Simulation summary

- cadmium oxide, thin film exposing the (10-10) face, about 13 Å thick, with selenium in place of the outermost oxygen: HSEsol electron work function 5.29 eV
- manganese disulfide (space group P63mc, hexagonal), 2D slab, 2-layer stack: LDA electron work function 5.98 eV
- intermetallic AuSnBi (space group F-43m, cubic), (110) slab, film thickness 12.1 Å: vdW-DF-C09 electron work function 4.19 eV
- intermetallic Cu3Sn, thin film exposing the (111) face, about 9 Å thick, with aluminum in place of the outermost tin: GGA-PBEsol electron work function 4.87 eV